DFT results

| Formula | Case | Method | Remark | Result |
|---|---|---|---|---|
| Si(001)-(2×1):H surface, apart from the reacting sites | reaction SiH2Cl2(g) → SiH2Cl* + Cl* (dissociative adsorption) at neighbouring atoms of two dimers in one row (bare Si and bare Si), 2.36 nm² supercell | rev-vdW-DF2//r²SCAN+rVV10 | not checked against measurements | precursor-state adsorption energy before reaction (negative = bound) -0.39 eV; energy change on going from the separated reactants to the product -2.54 eV |
| hydroxylated (101) surface of α-cristobalite SiO₂, 4.9 OH nm⁻², all single silanols | reaction O-SiHCl2* + H2O → O-SiHCl(OH)* + HCl (co-reactant's ligand exchange; following O-H* + SiHCl3 → O-SiHCl2* + HCl; the grafted Si is bonded to one O of the surface), 1.63 nm² supercell | rev-vdW-DF2//r²SCAN+rVV10 | not checked against measurements | precursor-state adsorption energy before reaction (negative = bound) -0.63 eV; overall reaction energy, from separated reactants to separated products -0.36 eV; pre-desorption reaction energy, from separated reactants to adsorbed products -0.69 eV; desorption energy of the gas-phase product 0.33 eV |